Calculated properties

* rubidium copper magnesium fluoride (Rb2CuMgF6) [Pmmm]: r²SCAN+U nearest-neighbour Cu–F distance 1.98 Å, nearest-neighbour Mg–F distance 1.98 Å, nearest-neighbour Rb–F distance 2.84 Å
* BaCu2Sn2 [I4/mmm]: DFT (r2SCAN) nearest-neighbour Cu–Sn distance 2.64 Å, nearest-neighbour Ba–Cu distance 3.62 Å